At the DFT (r2SCAN) level, Mg6Sc6Zr2Ti in Fmmm, orthorhombic shows a mean distance from Ti to its 12 nearest neighbours of 3.150 Å.